Calculated properties

compound, system, method, remark, "common logarithm of the fraction of sites occupied by the intact molecule at equilibrium at 250 °C, disregarding reactions"
bare Ru(0001), "tricarbonyl(trimethylenemethane)ruthenium adsorbed on a full inhibitor layer of butyl(dimethylamino)dimethylsilane (bound by SiMe2(nBu)(NMe2) → SiC8H20N* + ½ H2; 1.9 per nm²), less one molecule per cell,, 1.57 nm² cell, gas at 10 Pa", transition-state theory on r2SCAN+rVV10, not checked against measurements; with estimated vibrations, 0.0
clean TiN(100), "(cyclopentadienyl)tris(dimethylamido)zirconium adsorbed, A = 1.16 nm², P = 10 Pa", transition-state theory on optB88-vdW//r2SCAN+rVV10, not checked against measurements; crowded by its periodic images, 0.0
amorphous HfO2 surface bearing 6.7 OH groups per nm², "trimethylindium adsorbed on a full inhibitor layer of aniline (bound by aniline + OH* → C6H6N* + H2O; 4.2 per nm²), A = 1.19 nm², P = 10 Pa", transition-state theory on HSE06-D3(BJ)//r2SCAN+rVV10, not checked against measurements; one patch of a glass that a learned potential made; with estimated vibrations, -6.6
amorphous SiO2 surface bearing 4.1 OH groups per nm², "tris(cyclopentadienyl)lanthanum adsorbed on a full inhibitor layer of (dimethylamino)trimethylsilane (bound by SiMe3(NMe2) + H* → SiC3H9* + C2H7N; 2.8 per nm²), less one molecule per cell,, A = 1.45 nm², P = 10 Pa", transition-state theory on HSE06-D3(BJ)//r2SCAN+rVV10, not checked against measurements; one patch of a glass that a learned potential made; the slab has a lower form; with estimated vibrations, -4.6
bare W(110), "tetraisopropoxohafnium adsorbed on a full inhibitor layer of aniline (bound by aniline → C6H6N* + ½ H2; 2.7 per nm²), less one molecule per cell,, 1.48 nm² cell, gas at 10 Pa", transition-state theory on r2SCAN+rVV10, not checked against measurements; with estimated vibrations, -3.9
"Si(100)-(2×1), with one H on each dimer atom, carrying the product of MoOF4 → MoOF4* (with new covalent bonds, with further changes of bonds)", "H2 adsorbed, A = 1.18 nm², P = 10 Pa", transition-state theory on rev-vdW-DF2//r2SCAN+rVV10, not checked against measurements; the precursor's own reaction is doubtful, -9.1
bare (111) face of copper, "Si(NCO)4 adsorbed on a full inhibitor layer of butanethiol (bound by BuSH → C4H9S* + ½ H2; 6.1 per nm²), A = 1.48 nm², P = 10 Pa", transition-state theory on rev-vdW-DF2//r2SCAN+rVV10, not checked against measurements; with estimated vibrations, -11.2
amorphous Si3N4 with 4.3 NH2 and 4.3 NH per nm², "HfCl4 adsorbed on a full inhibitor layer of (3-aminopropyl)triethoxysilane (bound by APTES → SiC9H22NO3* + H*; 1.7 per nm²), less one molecule per cell,, 1.16 nm² cell, gas at 10 Pa", transition-state theory on ωB97M-V//r2SCAN+rVV10, not checked against measurements; one patch of a glass that a learned potential made; the slab has a lower form; with estimated vibrations, 0.0